Simulation summary

| Compound | Symmetry | Case | Functional | Result |
|---|---|---|---|---|
| cotunnite-type BaH₂(001) | - | 7.8 Å thick film | DFT-PBEsol | ionisation energy 3.68 eV |
| GeSiCSn | R3m | neutral vacancy on the Si sublattice, simulation box of 28 atoms | DFT-PBE | largest atomic shift in the host crystal 0.440 angstrom |